- LaNpO2I2 (P4mm): r²SCAN+rVV10 ΔE_f -2.88 eV per atom
- trilithium heptaphosphide (P2_12_12_1): r2SCAN meta-GGA ΔE_f -0.43 eV per atom
- platinum nickel germanide Pt2NiGe (I4/mcm): r2SCAN meta-GGA ΔE_f -0.28 eV per atom
- thorium plutonium selenide Th2PuSe3 (P-3m1): r²SCAN+rVV10 ΔE_f -1.80 eV per atom
- lithium samarium yttrium sulfide Li3SmY2S6 (C2/m): r2SCAN meta-GGA ΔE_f -2.11 eV per atom
- Nb-Cr-Mn compound Nb2Cr3Mn (R-3m): r2SCAN meta-GGA ΔE_f 0.12 eV per atom
- Li3VSe2S2 (Cmm2): r²SCAN+rVV10 ΔE_f -1.15 eV per atom
- CaPdTeO6 (P-31c): r2SCAN meta-GGA ΔE_f -1.52 eV per atom